Computed values

Within DFT-r2SCAN, interstitial H in cubic W (Pm-3n, #223) (other low-energy H position, CN = 4 (W), 1.75 Å to the nearest regular W lattice site) is found to have a shortest H-W interatomic distance of 1.81 Å.
Within DFT-r2SCAN, interstitial H in hexagonal WC (P-6m2, #187) (most favorable position, H surrounded by 3 W and 6 C atoms) is found to have a shortest H-W interatomic distance of 1.74 Å, a shortest H-C interatomic distance of 2.22 Å and a H offset from the nearest ideal W position of 1.68 Å.
Interstitial H in W2C (P-31m) (another low site, H takes a site of C and pushes that atom out, H next to 6 W, host C displaced off the lattice sites, 0.42 Å from the nearest ideal C site) was studied in DFT-r2SCAN, where its shortest H-W interatomic distance equals 1.90 Å.